DFT results

Calculations on the second transition state in the aqueous cleavage of the Si-Br bond of SiH3-Br by acid hydrolysis with H3O⁺ (3 further explicit waters, etchant at 1 mol/L, associative path; at this point: Si-Br breaks and H transfer) with B3LYP-D4/C-PCM yield a Si–Br_LG distance (LG: leaving group) of 3.014 Å and an absolute value of the imaginary frequency of 432 1/cm.
Calculations on InAuLi2 (space group F-43m) with RPBE (remark: not checked against measurements) yield a spin-summed Fermi surface area of 29.4 Å⁻², a vF (Fermi-surface average) of 10.6 ×10⁵ m/s and a Fermi-level DOS per atom of 0.324 states/(eV atom).